DFT results

formula	symmetry	theory	C44 [GPa]
rhombohedral ZnSiO3	R32	rigid-ion Morse (force field)	44.15